DFT results

r2SCAN meta-GGA run on amorphous 5:1:3 indium-gallium-zinc oxide, O atom (bonded to 2 In and 1 Ga at 1.80 to 2.19 Å), quenched sample no. 6, free of defects (remark: such values missed their lab check; a learned potential made the glass) finished: quadrupole coupling C_Q of ¹⁷O = 6.01 MHz, field-gradient asymmetry η = 0.45
transition-state theory on rev-vdW-DF2 with r2SCAN+rVV10's prefactor run on isolated Ge adatom on the bare Si–O–Si-reconstructed α-quartz SiO2(0001) slab (remark: the same calculation in r2SCAN+rVV10 missed its lab check on barriers; the prefactor is assumed, and may be tenfold off; only a scale, as the barrier is under 3 kT) finished: rate per path of hopping in the second easiest direction (400 °C) = 1.6e+11 s⁻¹
ωB97X-D3(BJ) run on gaseous Mo(NH2NH)(OH)F4 finished: dipole moment = 4.37 D
DD-r2SCAN run on C [Fd-3m], Mg on C's site next to Mg on C's site, in its lowest form at each charge finished: lowest principal value of the elastic dipole (positive if it expands the crystal) (charge -2, Fermi level at the valence band top) = 23.6 eV, middle principal value of the elastic dipole (positive if it expands the crystal) (charge -2, Fermi level at the valence band top) = 66.5 eV, highest principal value of the elastic dipole (positive if it expands the crystal) (charge -2, Fermi level at the valence band top) = 66.5 eV